First-principles data

LiLa2Pb (#225) | DFT (PBEsol) | atomic volume: 29.3 Å³ per atom
Sr2GeSe4 (#4) | r²SCAN+rVV10 | mass density: 4.71 g/cm3 | energy relative to competing phases: 7 meV per atom | crystal binding energy relative to isolated atoms: 4.19 eV per atom; vs observed: Sr2GeSe4 (orthorhombic, Ama2): density = 4.66 g/cm³ (calculated from lattice parameters)